formula; case; lab value; theory; work function φ [eV]
body-centered cubic molybdenum (111) surface; film 5.4 angstroms in thickness; work function 4.36 eV (bcc, single crystal, (111) face); GGA-PBEsol; 4.10